| Compound | Case | Theory | Remark | Result |
|---|---|---|---|---|
| (101)-oriented alpha-cristobalite SiO2 with 4.9 Q3 Si-OH surface sites per nm² | band of the bend of OH bonded to Si (the 3rd highest in wavenumber of 3 such; one mode per cell) at the reacting site after the step O-H* + SiMe2(NMe2)2 → O-SiMe2(NMe2)* + HNMe2, 1.6 nm² supercell | rev-vdW-DF2 | not checked against measurements; the product may have lower forms | infrared intensity (per cell, field normal to the surface) 0.1 km/mol |
| interstitial H in amorphous In-Ga-Zn oxide (In:Ga:Zn = 3:1:2) | mean over sites | HSE06 | a learned potential made the glass; not checked against measurements; the RPA puts such levels lower in energy; some of its traps are shallow in r2SCAN, and may ionise in a larger cell | transition level below conduction band (+1/-1) -0.93 eV; transition level below conduction band (+1/-1, after any downhill hop at each charge) -0.93 eV |
| wurtzite cadmium selenide | La dopant on a Cd site, growth conditions chosen to minimise the dopant's formation energy, chemical potentials of -3.69 eV (La) and 0 eV (Cd) referenced to the elements | r²SCAN+rVV10 with HSE06 band edges | not checked against measurements | formation energy with Fermi level at valence band top (charge +1) -0.16 eV; formation energy with Fermi level in mid gap 0.63 eV |
| a-InGaZnO4 (cooling rate 3 K/ps) | O atom (neighbours Ga at 1.91 Å (which has 5 O), Zn at 1.94 Å (3 O), In at 2.12 Å (5 O); 2.93 Å from the defect) at an O vacancy (charge +1; the missing O was bonded to 1 In, 1 Ga and 2 Zn; nearest metals Ga at 1.6 Å, In at 2.1 Å, Zn at 2.5 Å, Zn at 2.5 Å and Zn at 3.7 Å) | LAK on r²SCAN geometries | a learned potential made the glass; this form is never the stable one in HSE06 | net s spin on the atom (in its PAW sphere) 0.005 electrons; net p spin on the atom (in its PAW sphere) 0.066 electrons |
| gaseous GaHMeCl⁺ | doublet, cation of: chlorohydrido(methyl)gallium | ωB97X-D3(BJ) | - | Hirshfeld spin population on the methyl ligand 0.69; Hirshfeld spin population on the Cl atom 0.08 |
| Cu(111) with 4.6 Cl per nm² on its terrace | etch step *CuCl + *Cl → CuCl2(g) (the Cu is an adatom, and takes Cl from the terrace), 0.88 nm² cell | RPBE//r²SCAN+rVV10 | not checked against measurements; its electronic state is in doubt; the open-shell product is less sure | reaction energy (to the separated products) 1.30 eV; desorption energy of the gaseous product 1.78 eV |
| HfO2 in the orthorhombic Pbcn structure with 6.25% Al on the cation sublattice and 1.56% charge-compensating vacancies on the O sublattice | coherent with the (001) plane of the polar phase at -3% biaxial strain, in its own most stable orientation, one SQS supercell (Hf30Al2O63) | LDA | not checked against measurements | shortest edge of the pseudocubic cell 4.810 Å; middle edge of the pseudocubic cell 5.012 Å; longest edge of the pseudocubic cell 5.651 Å |
| a-Si3N4 slab terminated by NH2 (4.3 nm⁻²) and NH (4.3 nm⁻²) | reaction Ru(C6H6)(chd) → Ru(C6H6)* + chd (Ru(C6H6)(chd) = (benzene)(1,3-cyclohexadiene)ruthenium), at a gas pressure of 10 Pa, in a 1.16 nm² simulation cell | transition-state theory on HSE06-D3(BJ)//r²SCAN+rVV10 | r2SCAN+rVV10 missed its lab check on sticking probabilities; a lower path may exist; an upper limit; from a constrained structure, not a true saddle; its edge-sharing tetrahedra may be unusually reactive; one patch of a glass that a learned potential made; the slab has a lower form; with estimated vibrations | Arrhenius activation energy of the reaction from the adsorbed state (250 °C) 2.65 eV; log10 of the rate constant of the reaction from the adsorbed state in s⁻¹ (250 °C) -12.2; log10 of the reaction probability per collision (250 °C) -21.3 |